Simulation summary

Slip by 1/6[11-2] on (111) in InP in F-43m (in the glide set, with 2×10²⁰ free electrons per cm³) was studied in LDA on r2SCAN geometries (remark: not checked against measurements), where its unstable stacking fault energy γ_usf with relaxation only normal to the slip plane equals 1165 mJ/m² and its GSFE at full slip (normal relaxation only) equals 24.9 mJ/m².